[r²SCAN+rVV10] N adatom on clean GaP(110), at an adsorbate coverage of 0.80 per square nanometre (remark: a bond of the surface opens): minimum N-Ga distance between adsorbate N and surface Ga = 1.89 angstrom, minimum N-P distance between adsorbate N and surface P = 1.67 angstrom